{"formula": "a-MoO3 vs. a-SiO2 substrate pair (the former modeling Mo native oxide with 4.1 OH/nm², the latter with 4.1 OH/nm²)", "case": "initial uptake of bis(tert-butylimido)bis(dimethylamido)molybdenum with no inhibitor, precursor gas at 10 Pa", "xc": "transition-state theory on HSE06-D3(BJ)//r2SCAN+rVV10 (no better than guessing on published processes)", "remark": "r2SCAN+rVV10 missed its lab check on sticking probabilities; first steps on ideal surfaces, not a film's selectivity; one patch of a glass that a learned potential made; the slab has a lower form; this approach missed its lab check on selectivity; uptake on SiO2 may be too high; uptake on oxidised Mo may be too high", "log10 of the uptake rate on oxidised Mo over that on SiO2 at 150 °C": 0.0, "log10 of the uptake rate on oxidised Mo over that on SiO2 at 250 °C": 0.0, "log10 of the uptake rate on oxidised Mo over that on SiO2 at 350 °C": 0.0}
{"formula": "hydroxylated α-cristobalite SiO2(101) (single silanols, 4.9 OH/nm²)", "case": "reaction O-H* + TiBr4 → O-TiBr3* + HBr (first ligand exchange), slab area 1.63 nm² per cell", "xc": "r2SCAN+rVV10", "outward dipole of the supercell after the reaction and removal of any gaseous by-product, minus that of the pre-reaction surface [e Å]": -0.06}
{"formula": "diamond cubic silicon", "sg": "Fd-3m, cubic", "case": "H-Zn pair (H_i–Zn_Si), charge 0, spin 1/2, about C1 symmetry, nucleus: Si with 3 Si at 2.32 to 2.36 Å and 1 Zn at 2.37 Å, 4.0 Å from the atom with the most spin", "xc": "hybrid DFT (HSE06)", "remark": "probably depends on the cell's size; the isotropic part lacks core polarization", "A_iso(²⁹Si) [MHz]": -37.5, "anisotropic ²⁹Si hyperfine constant b (A∥ = a + 2b) [MHz]": -18.8}
{"formula": "WSi2", "sg": "I4/mmm", "case": "La on Si's site, rich limits set by the pure elements or spontaneous vacancies, ignoring other compounds", "xc": "optB86b-vdW on r2SCAN geometries", "remark": "not checked against measurements; may not be converged with the cell's size", "dissolution energy of La from bulk La (W-rich) [eV]": 4.76, "dissolution energy of La from bulk La (Si-rich) [eV]": 5.22}
{"formula": "amorphous Si3N4 with 4.3 NH2 and 4.3 NH per 100 Å² of surface", "case": "reaction N-H* + Ru(EtCp)(dmpd) → N-Ru(dmpd)* + EtCpH (Ru(EtCp)(dmpd) = (2,4-dimethylpentadienyl)(ethylcyclopentadienyl)ruthenium) at a full inhibitor layer of acetylacetone (enol) (bound by Hacac + NH2* → C5H7O2* + NH3; 3.4 per nm²), 1.16 nm² surface unit cell, gas-phase pressure of 10 Pa", "xc": "transition-state theory on HSE06-D3(BJ)//r2SCAN+rVV10", "remark": "not checked against measurements; from a constrained structure, not a true saddle; its edge-sharing tetrahedra may be unusually reactive; one patch of a glass that a learned potential made; the final products' energy is unknown; the slab has a lower form; with estimated vibrations", "log10 of the net turnover frequency in s⁻¹ at 150 °C, neglecting competing reactions": -112.6, "log10 of the net turnover frequency in s⁻¹ at 250 °C, neglecting competing reactions": -91.6, "log10 of the net turnover frequency in s⁻¹ at 350 °C, neglecting competing reactions": -77.3}
{"formula": "clean monoclinic HfO2(-111) surface", "case": "intact adsorbed EtOH, coverage 0.76 × 10¹⁴ cm⁻²", "xc": "r2SCAN on r2SCAN+rVV10 geometries", "E_vac(with adsorbate) − E_vac(without adsorbate) [eV]": -0.48}
{"formula": "a-InGaZnO4 at a low density of 5.53 g/cm³", "case": "In atom (bonded to 6 O at 2.08 to 2.37 Å), pristine, quenched model 7", "xc": "DFT (r2SCAN)", "remark": "such values missed their lab check, which had only other elements; a learned potential made the glass", "¹¹⁵In quadrupole coupling C_Q (eQV_zz/h) [MHz]": -281, "quadrupolar asymmetry parameter ηQ": 0.17}
{"formula": "dissociation of adsorbed SiBrN(CH3)2 into adsorbed N(CH3)2 and SiBr on the Si-terminated (112) surface of tetragonal MoSi2", "xc": "RPBE//rev-vdW-DF2", "energy barrier for the surface reaction from the adsorbed initial state [eV]": 0.04}
{"formula": "amorphous phase of In-Ga-Zn-O with 4:1:1 cation stoichiometry", "case": "O atom (bonded to 2 In, 1 Ga and 1 Zn at 1.98 to 2.21 Å), pristine, quenched model 4", "xc": "r2SCAN with semicore states", "remark": "such values missed their lab check; a learned potential made the glass", "nuclear quadrupole coupling constant C_Q of ¹⁷O [MHz]": -2.54}
{"formula": "amorphous In-Ga-Zn oxide (In:Ga:Zn = 3:2:1)", "case": "O atom (neighbours In at 2.06 Å (which has 4 O), In at 2.15 Å (4 O), In at 2.24 Å (6 O); 3.65 Å from the defect) at an O vacancy holding one H (charge 0; as H on metal; the missing O was bonded to 1 In, 2 Ga and 1 Zn; nearest metals In at 1.8 Å, Ga at 2.0 Å, Zn at 2.2 Å, Ga at 2.5 Å and Ga at 3.5 Å)", "xc": "HSE06 on r2SCAN geometries", "remark": "not checked against measurements; a learned potential made the glass; it may ionize in a larger cell; this form is never the stable one in HSE06", "isotropic component of the ¹⁷O hyperfine tensor [MHz]": -47.1, "smallest-magnitude principal value of the ¹⁷O hyperfine tensor [MHz]": -36.1, "principal value of A(¹⁷O) with the second-largest magnitude [MHz]": -36.4, "largest-magnitude principal value of the ¹⁷O hyperfine tensor [MHz]": -68.8}
{"formula": "H-free amorphous silicon oxycarbide with 9 at.% C (Si42C10O64 model)", "case": "reaction Si-C + HF → Si-F + H-C of one molecule with one Si-C bond, for cleavage of one typical Si–C bond of length 1.89 Å, Si center bound to 3 O and 1 C, departing C bound to 4 Si, angles at C of 107°, 114° and 117° to the bond", "xc": "transition-state theory on r2SCAN+rVV10", "remark": "not checked against measurements; the glass is a bond-switching model; no tunnelling or back reaction", "log₁₀ A (pre-exponential factor A in s⁻¹, with zero-point correction, 900 °C)": 13.1}
{"formula": "bare RuAl(110)", "case": "surface Ru atom (bonded to 6 Al and 4 Ru, and to Cl and Al of the adsorbate; 0.1 Å above the adsorbate-free surface's top heavy atom; one of 2 alike) beside intact adsorbed AlCl3, coverage 1.00 per nm²", "xc": "RPBE ΔSCF on r2SCAN+rVV10 geometries", "remark": "its lab check passed, but had no case like this; at best metastable, as a reacted form is lower", "Ru 3d5/2 BE shift from the substrate signal [eV]": 0.12}
{"formula": "polar Pca2₁ Hf0.5Zr0.5O2 containing Ca on 3.12% of cation sites together with compensating O-site vacancies on 1.56% of O sites", "case": "(001) layer under equibiaxial strain of -3%, one Zr16Hf15CaO63 special quasi-random cell, domain-wall-free switching through Pbcm with oxygen displaced across the cation layers", "xc": "DFT (LDA)", "remark": "not checked against measurements", "polarization switching barrier [meV per formula unit]": 117.9, "energy difference between the reversed and initial states at fixed dopant positions [meV per formula unit]": 0.8, "c-axis spontaneous polarization, half the polarization change on switching [μC/cm2]": 66.0}
{"formula": "a-Ta2O5 with a surface OH coverage of 4.7 per nm²", "case": "reaction MoCl5 → MoCl4* + Cl* at a full inhibitor layer of aniline (bound by aniline + OH* → C6H6N* + H2O; 3.9 per nm²), less one molecule per cell,, 1.27 nm² surface unit cell, gas-phase pressure of 10 Pa", "xc": "transition-state theory on optB88-vdW//r2SCAN+rVV10", "remark": "not checked against measurements; a product has no bond to the surface, and might desorb; an unconfirmed saddle; one patch of a glass that a learned potential made; the adsorbed precursor is ionized, so this holds only at about one per cell; the product can fall back, so it assumes a further step that takes 1 s; the slab has a lower form; with estimated vibrations", "log10 of the net turnover frequency in s⁻¹ at 250 °C, neglecting competing reactions": -5.0, "log10 of the net turnover frequency in s⁻¹ at 400 °C, neglecting competing reactions": -6.8, "log10 of the net turnover frequency in s⁻¹ at 550 °C, neglecting competing reactions": -7.9}
{"formula": "a shorted capacitor of tetragonal (P4mm) PbTiO3 (001) between Pt(001) electrodes", "case": "17 cation planes thick, ending in PbO, fcc Pt strained to fit the film, single domain, with Ba in place of all the outermost cations at its top interface, polarized away from the top interface", "xc": "HSE06 band edges on the r2SCAN+rVV10 line-up", "remark": "this method missed its lab check; an interface reacted", "conduction-band offset from the electrode Fermi level (P away from the interface) [eV]": 2.03, "φBn at the interface where P points from the film into the electrode [eV]": 1.41, "p-type SBH (polarization away from the interface) [eV]": 0.90, "Schottky barrier for holes ΦBp (P toward the contact) [eV]": 1.52}
{"formula": "thermal ALD of Ir on Ir(111) using IrH(CO)4 and O2", "case": "doses: 10 Pa for 2 s then 100 Pa for 10 s, with 5 s purges", "xc": "a mean-field microkinetic model on rev-vdW-DF2 (worse than guessing on published processes)", "remark": "this model missed its lab check; the model has no sink for the precursor's carbon, so any that stays limits growth; no sign that the precursor is stable; the film may be impure", "maximum deposition temperature within the ALD window, scanned from 50 to 400 °C [°C]": 75}
{"formula": "La3Pt3Bi4", "sg": "I-43d, cubic", "case": "structure optimized with r2SCAN", "xc": "LAK", "remark": "without dispersion, so weakly bound layers or chains may lie too far apart", "⟨vF⟩ [×10⁵ m/s]": 2.10}
{"formula": "the reaction SiClI* → SiCl* + I* on Si-terminated NiSi2(111)", "xc": "RPBE//rev-vdW-DF2", "remark": "not checked against measurements", "ΔrE for separately adsorbed species [eV]": -0.18}
{"formula": "the reaction CHC(O)CC(C)O* → CC(O)CC(C)O* + H* on Mo(321)", "xc": "r2SCAN+rVV10//rev-vdW-DF2", "remark": "not checked against measurements", "ΔrE for separately adsorbed species [eV]": 0.01}
{"formula": "InF3(01-12)", "case": "reaction In* + 3 F* + 3 SiI4(g) → In vacancy + InI3(g) + 3 SiFI3(g) at a top In atom (originally bonded to 6 F), 1.17 nm² cell", "xc": "r2SCAN+rVV10", "remark": "this method missed its lab check on which materials etch", "overall reaction energy, normalised to the number of atoms removed [eV]": 0.47}
{"formula": "silicon substituted for hafnium at the head-to-tail 90° domain wall on the (011) plane of HfO2 (space group Pca2_1)", "case": "twin by axis permutation (a,c,b), exchanging b and c, net defect charge 0, position (0.5, 0.5, 0) in the nonpolar prototype cell, A_wall = 74 Å² per defect", "xc": "PBEsol on r2SCAN+rVV10 geometries", "remark": "not checked against measurements; the wall slides freely from some places", "domain-wall binding energy of the defect (positive = bound) [eV]": 0.737}
{"formula": "Ba-doped monoclinic Hf0.5Zr0.5O2 (P21/c) with Ba on 3.12% of cation sites and charge-compensating vacancies on 1.56% of O sites", "case": "lattice-matched to the polar phase's (001) plane under -3% biaxial strain, own minimum-energy orientation, cation disorder from a single Zr16Hf15BaO63 SQS", "xc": "DFT (PBEsol)", "remark": "not checked against measurements", "smallest pseudocubic lattice constant [angstrom]": 4.886, "length of the middle pseudocubic axis [angstrom]": 5.104, "long-axis lattice parameter of the pseudocubic cell [angstrom]": 5.409}
{"formula": "2H-MoSe2 (P63/mmc) with V on 12.5% of the Mo sites (2.0×10²¹ cm⁻³)", "case": "bulk layered crystal, periodic array of neutral dopants, at the undoped r2SCAN+rVV10 lattice, no spin-orbit coupling", "xc": "TASK on r2SCAN+rVV10 geometries", "remark": "not checked against measurements", "energy of the conduction valley at 0.25 of the way from K to H relative to the band edge (undoped host) [eV]": 0.032, "change on doping in the energy of the conduction valley at 0.25 of the way from K to H relative to the band edge [eV]": -0.043, "depth of the valence valley at K below the valence band edge (undoped host) [eV]": 0.330, "change on doping in the depth of the valence valley at K below the valence band edge [eV]": 0.090}
{"formula": "reaction TiF4* + SiCl3* → TiF3* + SiCl3F* on Si-terminated C49-TiSi2(021) (axes a < c < b)", "xc": "RPBE//rev-vdW-DF2", "remark": "the saddle is only one stage's, and another may be higher; DFT didn't follow the whole path", "activation barrier with respect to the separately adsorbed reactants [eV]": 1.16}